Computed values

Calculations on gaseous Ru(acac)(CO)2 (name: (acetylacetonato)dicarbonylruthenium) with PBE0-D3(BJ)//ωB97X-D3(BJ) (remark: not checked against measurements) yield a vertical ionization energy of 8.20 eV, an adiabatic ionization energy of 7.55 eV, a vertical electron affinity of 1.65 eV, an adiabatic electron affinity of 1.83 eV and an anion vertical detachment energy of 2.00 eV.

With PBE0-D3(BJ)//ωB97X-D3(BJ), we obtain for gaseous TeHI (name: hydridoiodotellurium) (remark: not checked against measurements) a vertical ionization energy of 8.40 eV, an adiabatic ionization energy of 8.42 eV and an adiabatic electron affinity of 1.99 eV.

With r2SCAN-D4//ωB97X-D3(BJ), we obtain for gaseous CoCl2 (name: cobalt dichloride) (remark: not checked against measurements) a vertical ionization energy of 10.01 eV, an adiabatic ionization energy of 9.96 eV, a vertical electron affinity of 2.51 eV and an adiabatic electron affinity of 2.52 eV.

With PBE0-D3(BJ)//ωB97X-D3(BJ), we obtain for gaseous GeHMe (name: hydrido(methyl)germanium) (remark: not checked against measurements) a vertical ionization energy of 8.69 eV, an adiabatic ionization energy of 8.27 eV, a vertical electron affinity of 0.75 eV, an adiabatic electron affinity of 0.83 eV and an anion vertical detachment energy of 0.85 eV.